Computed values

PBEsol (partly with r2SCAN force constants) + T-matrix run on 4H-SiC (P63mc), Al on C's site, 4H polytype, hexagonal (h) C site, charge -1 (remark: not checked against measurements; the defect's scattering is probably a little low; a weak resonance can come from the cell's size; from a small supercell, whose images affect the defect strongly) finished: resonant phonon-scattering frequency = 5.3 THz